How well do first-principles methods describe Y5Rh4Ge10 (P4/mbm)?

Band gap. Calculations give 0.00 eV with DFT-r2SCAN. Experiment gives 0 eV (tP38 (Co4Sc5Si10 type), a metal, no gap).